DD-r2SCAN run on monoclinic hafnium(IV) oxide, silicon incorporated on the hafnium sublattice adjacent to the oxygen vacancy, O site, CN = 3 (Hf), d_avg = 2.08 Å, M = 0 μB (q = +2), 1 μB (q = +1) (remark: one charge is never the lowest (negative U); the host also self-traps holes; such barriers missed their lab check, and real ones can be far lower) finished: Marcus-theory energy barrier to hole capture, initial charge +1 = 1.88 eV
DFT-r2SCAN run on elemental silicon-I, germanium at a substitutional site adjacent to a silicon interstitial, spin magnetic moments of 1 and 0 μB in charge states +1 and 0, respectively, metastable in charge state +1 (remark: it has rearranged away from the named sites; one charge is never the lowest (negative U); one vibration describes it poorly; such barriers missed their lab check, and real ones can be far lower) finished: electron capture barrier from Marcus theory (initial charge state +1) = 0.12 eV, classical thermal barrier for hole capture from the 1D configuration-coordinate model, starting charge state 0 = 0.02 eV, Marcus-theory energy barrier to hole capture, initial charge 0 = 0.02 eV
DFT-r2SCAN run on corundum (aluminum(III) oxide), technetium incorporated on the aluminum sublattice, N↑ − N↓ equivalent to 1 μB at q = +3 and 2 μB at q = +2 (remark: one charge would lose its carrier to a band; from an extrapolated curve; such barriers missed their lab check, and real ones can be far lower) finished: Marcus-theory energy barrier to hole capture, initial charge +2 = 0.31 eV